First-principles data

When W at the (11-22)[1-100] symmetric tilt grain boundary in hcp Ru (one solute atom per 0.95 nm²) is calculated with r²SCAN (remark: not checked against measurements; the host has moments that may be an artifact), the surface binding energy of the solute relative to a substitutional site in bulk Ru, negative for binding, at the most stable site on either fracture surface is -0.30 eV.